Crystal, Space group, System, Theory, Remark, Result
V_S–F pair near the amorphous SiO2/1L MoS2 heterointerface, -, d = 1.5 Å from interface 1 into ML MoS2, HSE06+D3(BJ), one site in one model; a broken-symmetry spin state; not checked against measurements, "energy required to remove the F atom to a free neutral atom at fixed defect charge -1 3.79 eV; E_b (>0 bound, free F atom reference) with E_F at the CBM of ML MoS2 3.79 eV"
α-cristobalite SiO2(101) with 4.9 single silanols per nm², -, "band of the O-H stretch of hydrogen-bonded OH bonded to Si (the lower in wavenumber of 2 such; one mode per cell) at the reacting site after the step O-SiMe3* + ZrCp(NMe2)3 → O-Zr(C5H5)(NMe2)2* + SiMe3(NMe2) (earlier: SiMe3(NMe2) binds at O-H and loses NMe2 as HNMe2), 1.6 nm² cell", rev-vdW-DF2, such values missed their lab check in r2SCAN+rVV10; the product may have lower forms, vibrational frequency in the harmonic approximation 2393 1/cm
reaction [Al(N(CH3)2)3]2(g) + 1/2 [NiCl2]2(g) → Ni(s) + 2 Al(N(CH3)2)2Cl(g) + 2 CH3NCH2(g) + H2(g), -, -, rev-vdW-DF2, "this method missed its lab check, putting depositions too far uphill", "ZPE-uncorrected reaction energy (electronic energies only) 1.64 eV; Δ_rG at 200 °C, p_i = 1 bar for every gas -1.48 eV; Δ_rG at 300 °C, p_i = 1 bar for every gas -2.05 eV; Δ_rG at 400 °C, p_i = 1 bar for every gas -2.61 eV"
Ru(0001) with no preadsorbed species, -, "band of the antisymmetric C-H stretch of CH3 bonded to N (2 modes per cell) at the reacting site before the step NMe2* → NMe* + CH3* (earlier: NMe2 is adsorbed alone), 1.0 nm² supercell", r2SCAN+rVV10, not checked against measurements, IR intensity per cell from the dynamic dipole normal to the surface 0.0 km/mol
antiparallel bilayer of CdI2-type ZnCl2 on GaS in AbbA CbA stacking, -, "stacking sequence read from the bottom up, capital letters denote anions, lattice-matched by strain", rev-vdW-DF2, not checked against measurements, valence band edge E_v relative to the vacuum above the top surface -6.352 eV; CBM energy referenced to the top-surface vacuum level -3.891 eV
"NH2/H-terminated AlN(10-10) (one NH2 on each surface Al, one H on each surface N)", -, "band of the twist of NH2 bonded to Al and Hf (mixed with the wag of NH2 bonded to Al and Hf; one mode per cell) at the reacting site before the step N-H* + N-Hf(NH2)3* → (N)2Hf(NH2)2* + NH3 (earlier: HfCl4 binds at N-H and loses Cl as HCl, then NH3 replaces the grafted group's Cl with NH2, releasing HCl (three times)), 0.9 nm² supercell", PBEsol, "not checked against measurements; another conformer than in r2SCAN+rVV10; rough, from few k-points", "infrared band strength per cell, summed over the two in-plane axes 5.9 km/mol"
"amorphous mixed oxide of indium, gallium and zinc in the atomic proportions 1:4:1", -, "O atom (bonded to 2 Ga and 1 Zn at 1.82 to 2.00 Å) (the lower in coupling of 2 such), non-defective cell, melt-quench realization 4", HSE06 on r2SCAN geometries, such values missed their lab check; a learned potential made the glass, ¹⁷O quadrupolar coupling constant C_Q 4.87 MHz
"amorphous mixed oxide of indium, gallium and zinc in the atomic proportions 2:1:2", -, "O atom (bonded to 2 In and 1 Zn; 2.71 Å from the defect) at an O vacancy (charge 0; the missing O was bonded to 3 In and 1 Zn; nearest metals In at 1.7 Å, Zn at 1.8 Å, In at 2.1 Å, In at 2.6 Å and Zn at 3.5 Å)", HSE06 on r2SCAN geometries, such values missed their lab check; a learned potential made the glass, ¹⁷O quadrupolar coupling constant C_Q 6.02 MHz
one Ga atom on a substrate-free InSe single layer with an isolated Se vacancy in the uppermost Se plane, -, -, RPBE on r2SCAN+rVV10 geometries, the same calculation in r2SCAN+rVV10 missed its lab check; a lower state that displaces an atom of the sheet isn't counted, "E_bind at the most favourable binding site, free-atom reference, positive when bound 1.05 eV; energy change from an adatom on the pristine sheet to the most stable site -0.27 eV"
ligand exchange Ir(acac)(CO)2 + AlH(CH3)2 → IrH(CO)2 + Al(acac)(CH3)2 in the gas phase, -, acac: acetylacetonate, PW6B95-D3(BJ)//ωB97X-D3(BJ), not checked against measurements; a lower saddle may exist, relative enthalpy ΔH of the singlet TS in step 1 of 2 at 298 K (separated reactants as zero) -56.2 kJ/mol
ordered Hf0.5Zr0.5O2, "Pc, no. 7", "Ga-W pair (Ga_Hf–W_Hf), polar orthorhombic phase, Hf and Zr in alternate (001) planes, charge -1, spin 1, about C1 symmetry, nucleus: Ga with 5 O at 1.94 to 2.09 Å, part of the defect, 3.65 Å from the atom with the most spin", PBEsol on HSE06 geometries, the isotropic part lacks core polarization, A_iso(⁶⁹Ga) 76.9 MHz; axial hyperfine coupling constant b of ⁶⁹Ga (with A∥ = a + 2b) 1.17 MHz
clean InAs(001)-β2(2×4), -, "reaction H2O(g) → OH* + H* (dissociative adsorption) at the two atoms of one dimer (bare As and bare As), top dimer, 2.96 nm² surface cell", transition-state theory on RPBE//r2SCAN+rVV10, r2SCAN+rVV10 missed its lab check on barriers; a higher saddle may lie on the way, "log10(rate/s⁻¹) per free site from the gas at 1 Torr, 400 °C -11.8; log10(rate/s⁻¹) per free site from the gas at 1 Torr, 550 °C -9.0; log10(rate/s⁻¹) per free site from the gas at 1 Torr, 700 °C -7.0"